Simulation summary

PBEsol + Landauer transport predicts that the Σ39 (111) twist grain boundary in fcc Cu (remark: the same calculation in r2SCAN missed its lab check) has a resistance-area product of 0.117 fΩ m², a mean electron reflectivity of 11.5 % and a Landauer conductance divided by cross-sectional area of 0.9861 ×10¹⁵ S/m².

DD-RSH-CAM gives a C(O) center in MgO (remark: the host's gap may be too wide) a (4+/+) charge transition level above the VBM of 3.25 eV, a (4+/+) charge transition level below the CBM of 5.28 eV, a (+/0) charge transition level above the VBM of 3.88 eV, a (+/0) charge transition level below the CBM of 4.65 eV, a (0/-) charge transition level above the VBM of 5.17 eV and a (0/-) charge transition level below the CBM of 3.35 eV.

r2SCAN gives an O atom (bonded to 2 In and 2 Zn at 1.91 to 2.34 Å) in amorphous In-Ga-Zn-O (In:Ga:Zn = 5:1:3) (no defects, quench #4) (remark: such values missed their lab check; a learned potential made the glass) a ¹⁷O quadrupole coupling constant (C_Q) of 3.99 MHz and a η_Q of 0.47.

r2SCAN predicts that interstitial O in amorphous In-Ga-Zn oxide (In:Ga:Zn = 3:2:1) (at a site where it rests at charge 0 as a peroxide ion, with O bonded to In at 2.10 Å, In at 2.12 Å, and O bonded to Zn at 2.18 Å, In at 2.21 Å) (remark: a learned potential made the glass; not checked against measurements, and a related check on crystals missed; one site in one model) has a (0/2-) charge transition level above the VBM of 0.34 eV.

ωB97X-D3(BJ) predicts that gaseous SBr⁻ (singlet, anion of: sulfur monobromide) has a zero-point energy correction of 0.025 eV and an ω_harm of 396 cm⁻¹.

rev-vdW-DF2 gives WCl6 adsorbed on the clean NiSi(010) surface, indexed in the Pnma setting with b shortest (associative (non-dissociative) adsorption at 0.89 nm⁻²) (remark: not checked against measurements; may include a relaxation of the slab itself; the thin slab distorts; the surface is metastable, as it has a lower form; at best metastable, as a reacted form is lower in r2SCAN+rVV10) an E_slab+ads − E_slab − E_ads,free of -2.82 eV.

transition-state theory with Eckart tunneling on ωB97M-V//ωB97X-D3(BJ) predicts that the gas-phase oxygen transfer RhCl(CO)2 + N2O → RhOCl(CO)2 + N2 (remark: this method missed its lab check on rates; needs a change of spin, so may be far slower) has a log10 of the high-pressure-limit rate constant (cm³ molecule⁻¹ s⁻¹) for the singlet pathway at 100 °C of -28.7, a log10 of the high-pressure-limit rate constant (cm³ molecule⁻¹ s⁻¹) for the singlet pathway at 200 °C of -25.4, a log10 of the high-pressure-limit rate constant (cm³ molecule⁻¹ s⁻¹) for the singlet pathway at 300 °C of -23.2 and a log10 of the high-pressure-limit rate constant (cm³ molecule⁻¹ s⁻¹) for the singlet pathway at 400 °C of -21.6.

HSE06 gives the Sb(Si)–C(Si) pair in Si (charge 0, spin 1/2, about C3v symmetry, nucleus: Si with 4 Si at 2.35 to 2.37 Å, 3.49 Å from the atom with the most spin, mean of 3 alike) a N↑ − N↓ in the atom's Voronoi cell of 0.015 electrons, a PAW-sphere s spin population of the atom of 0.001 electrons, a p contribution to the site's PAW-sphere spin magnetisation of 0.001 electrons and a N_d↑ − N_d↓ in the atom's PAW sphere of 0.001 electrons.

LDA gives anatase TiO2 co-doped with 1 Y on Ti and 1 Cl on O sites per 8 formula units (most favorable arrangement found, P1 symmetry, no external stress) (remark: not checked against measurements; functionals give different space groups) a calculated bandgap of 2.28 eV.

r2SCAN+rVV10 predicts that the etch step (*NH)(*O)2SiF + CH3F(g) → (*NH)(*O)SiF2 + *OCH3 (CH3F breaking the Si-O back bond; NH in place of one of the site's O neighbours) on α-cristobalite SiO2(101) surface with 4.9 single silanols/nm² (in-plane cell area of 1.63 nm²) has an interatomic distance between the newly bonded Si and F atoms in the product of 1.60 Å and an interatomic distance between the newly bonded O and C atoms in the product of 1.44 Å.

ωB97M-V//ωB97X-D3(BJ) predicts that the gas-phase ion-pair formation e⁻ + GeMe2Br → GeMe2⁺ + Br⁻ + e⁻ (remark: not checked against measurements) has a 0 K thermochemical threshold energy of 7.06 eV.

r2SCAN+rVV10 predicts that an orthorhombic (Pca2_1) Hf0.5Zr0.5O2(001) ferroelectric capacitor with W(110) electrodes at zero bias (8 cation planes thick, ordered alloy, bcc W strained to fit the film, abrupt single-domain model, polarization counted from cubic fluorite, with La in place of all the outermost cations and 1/2 O removed for each outermost cation at its top interface, at the bottom electrode) (remark: this method missed its lab check; includes any change in the interface's bonding) has a change in the interfacial barrier E_C − E_F on ferroelectric switching (P away from minus toward the electrode) of -0.44 eV, a change in electron barrier height on polarisation reversal (away from the electrode minus towards it, rescaled to a thick film) of -0.46 eV and a screening length λ_eff of -0.037 Å.

scalar-relativistic MP2 predicts that a free pair of neutral potassium and lutetium atoms (lowest state identified, atoms colliding head-on, vs. initial relative kinetic energy) (remark: not checked against measurements) has an apsis of the collision at 1000 eV of 0.595 Å.

optB88-vdW//r2SCAN+rVV10 predicts that the reaction O-H* + Hf(NMe2)4 → O-Hf(NMe2)3* + HNMe2 (Hf(NMe2)4 = tetrakis(dimethylamido)hafnium) at a full inhibitor layer of 3-hexyne (bound by hexyne + H* → C6H11*; 2.7 per nm²) on amorphous TiO2 with 4.1×10¹⁴ OH/cm² (supercell area of 1.46 nm²) (remark: not checked against measurements; one patch of a glass that a learned potential made) has a ΔE, separated reactants → separated products of -0.61 eV.

HSE06 gives Ti-doped wurtzite GaN with Ti on 18.8% of cation sites and charge-compensating vacancies on 6.25% of cation sites (unstressed, disorder represented by a single Ga36Ti9N48 quasirandom cell) (remark: the same calculation in r2SCAN+rVV10 missed its lab check) an ε_∞,⊥ of 5.38 and an ε_∞ parallel to c of 5.59.

DD-RSH-CAM gives a Sr(Y) center in cubic Y2O3 (8a site, CN = 6 (O), d_avg = 2.28 Å) a nearest-neighbor Sr-O distance (charge state +1) of 2.35 Å, an off-center displacement of Sr (charge state +1) of 0.40 Å, a nearest-neighbor Sr-O distance (charge state 0) of 2.39 Å, an off-center displacement of Sr (charge state 0) of 0.09 Å, a nearest-neighbor Sr-O distance (charge state -1) of 2.46 Å and an off-center displacement of Sr (charge state -1) of 0.00 Å.